Simulation summary

compound	system	method	remark	result
amorphous In-Ga-Zn oxide (In:Ga:Zn = 1:1:2)	Ga atom (bonded to 5 O; to 4 O without the defect; 3.46 Å from the defect) at an O vacancy holding one H (charge -1; as H on metal; the missing O was bonded to 1 In, 1 Ga and 2 Zn; nearest metals In at 2.0 Å, Zn at 2.0 Å, Zn at 2.1 Å, Ga at 2.2 Å and Zn at 3.4 Å)	r2SCAN	such values missed their lab check; a learned potential made the glass; metals trap two of the electrons, and in HSE06 such forms are almost never as stable as charge +1	⁷¹Ga quadrupolar coupling constant C_Q 13.0 MHz; electric-field-gradient (EFG) asymmetry η 0.43
amorphous Ga-Zn oxide (Ga:Zn = 1:5)	Ga atom (with a share of the trapped electrons; neighbours O at 1.88, 1.88 and 1.99 Å; nearest metal Zn at 2.50 Å; 2.54 Å from the defect) at interstitial H (charge -1; as a hydroxyl; nearest metals Zn at 2.3 Å, Zn at 2.4 Å, Zn at 2.5 Å, Ga at 2.5 Å and Zn at 2.7 Å)	LAK on r²SCAN geometries	such values missed their lab check; a learned potential made the glass; metals trap two of the electrons, and in HSE06 such forms are almost never as stable as charge +1; includes a lasting rearrangement of the glass	⁷¹Ga quadrupolar coupling constant C_Q -23.2 MHz; electric-field-gradient (EFG) asymmetry η 0.50
a-Ga<sub>2</sub>O<sub>3</sub>	Ga atom (bonded to 4 O; 3.29 Å from the defect) (the higher in coupling of 2 such) at interstitial H (charge -1; as H on metal; nearest metals Ga at 1.6 Å, Ga at 1.8 Å, Ga at 3.3 Å, Ga at 3.3 Å and Ga at 3.4 Å)	r2SCAN	such values missed their lab check; a learned potential made the glass; usually not the lowest form at this charge; the sign means little, as η is near 1	⁷¹Ga quadrupolar coupling constant C_Q 26.8 MHz; electric-field-gradient (EFG) asymmetry η 0.96
amorphous In-Ga-Zn oxide (In:Ga:Zn = 2:1:3)	Ga atom (bonded to 4 O at 1.82 to 1.89 Å) (the lower in coupling of 2 such), defect-free, quenched sample 3	LAK on r²SCAN geometries	such values missed their lab check; a learned potential made the glass	⁷¹Ga quadrupolar coupling constant C_Q -22.0 MHz
amorphous Ga-Zn oxide (Ga:Zn = 1:1)	Ga atom (bonded to 4 O; 3.98 Å from the defect) at an O vacancy holding two H (charge +2; as one H on metal and a hydroxyl; the missing O was bonded to 2 Ga and 1 Zn; nearest metals Ga at 1.7 Å, Ga at 1.9 Å, Zn at 2.3 Å, Zn at 2.7 Å and Ga at 3.4 Å)	r2SCAN	such values missed their lab check; a learned potential made the glass	⁷¹Ga quadrupolar coupling constant C_Q -9.6 MHz; electric-field-gradient (EFG) asymmetry η 0.69
amorphous multicomponent oxide with In, Ga and Zn cations in a mole ratio of 4:1:1	Ga atom (bonded to 4 O; 3.01 Å from the defect) at an O vacancy holding one H (charge +1; as H on metal; the missing O was bonded to 4 In; nearest metals In at 2.1 Å, In at 2.3 Å, In at 2.5 Å, In at 2.6 Å and Ga at 3.3 Å)	HSE06 on r²SCAN geometries	such values missed their lab check; a learned potential made the glass	⁷¹Ga quadrupolar coupling constant C_Q 13.8 MHz
amorphous multicomponent oxide with In, Ga and Zn cations in a mole ratio of 2:3:1	Ga atom (bonded to 4 O; 3.39 Å from the defect) at interstitial H (charge -1; as H on metal; nearest metals Zn at 1.6 Å, Zn at 1.8 Å, In at 2.6 Å, Ga at 3.1 Å and Ga at 3.4 Å)	LAK on r²SCAN geometries	such values missed their lab check; a learned potential made the glass; usually not the lowest form at this charge; includes a lasting rearrangement of the glass	⁷¹Ga quadrupolar coupling constant C_Q 15.5 MHz
amorphous Ga-Zn oxide (Ga:Zn = 2:1)	Ga atom (bonded to 4 O; 3.74 Å from the defect) at an O vacancy (charge 0; the missing O was bonded to 2 Ga and 1 Zn; nearest metals Ga at 1.5 Å, Ga at 1.6 Å, Zn at 3.3 Å, Ga at 3.3 Å and Ga at 3.5 Å)	LAK on r²SCAN geometries	such values missed their lab check; a learned potential made the glass	⁷¹Ga quadrupolar coupling constant C_Q -12.3 MHz
amorphous multicomponent oxide with In, Ga and Zn cations in a mole ratio of 1:3:2	Ga atom (bonded to 4 O; 2.65 Å from the defect) at interstitial H (charge +1; as a hydroxyl; nearest metals Ga at 2.3 Å, Zn at 2.4 Å, Zn at 2.4 Å, Ga at 2.7 Å and Zn at 2.7 Å)	LAK on r²SCAN geometries	such values missed their lab check; a learned potential made the glass	⁷¹Ga quadrupolar coupling constant C_Q -18.4 MHz
a-InGaO (In:Ga = 2:1)	Ga atom (bonded to 5 O; 3.57 Å from the defect) at an O vacancy (charge +2; the missing O was bonded to 3 In; nearest metals In at 2.3 Å, In at 2.6 Å, Ga at 2.9 Å, In at 3.3 Å and Ga at 3.4 Å)	HSE06 on r²SCAN geometries	such values missed their lab check; a learned potential made the glass	⁷¹Ga quadrupolar coupling constant C_Q 15.2 MHz
a-InGaO (In:Ga = 1:5)	Ga atom (bonded to 5 O at 1.91 to 2.00 Å), no defects, quench #6	LAK on r²SCAN geometries	such values missed their lab check; a learned potential made the glass	⁷¹Ga quadrupolar coupling constant C_Q 14.7 MHz
amorphous In-Ga-Zn oxide (In:Ga:Zn = 1:3:6)	Ga atom (bonded to 4 O; 2.72 Å from the defect) at an O vacancy holding one H (charge -1; as H on metal; the missing O was bonded to 2 Ga and 2 Zn; nearest metals Zn at 1.8 Å, Zn at 2.2 Å, Ga at 2.7 Å, Ga at 3.1 Å and Ga at 3.4 Å)	HSE06 on r²SCAN geometries	such values missed their lab check; a learned potential made the glass; it may ionize in a larger cell; metals trap two of the electrons, and in HSE06 such forms are almost never as stable as charge +1	⁷¹Ga quadrupolar coupling constant C_Q -33.3 MHz